Calculated properties

According to DFT-r2SCAN, hexagonal Rh3In (P6_3/mmc, no. 194) has a minimum Rh–Rh interatomic distance of 2.72 angstrom and a nearest-neighbour bond length d(Rh–In) of 2.78 angstrom.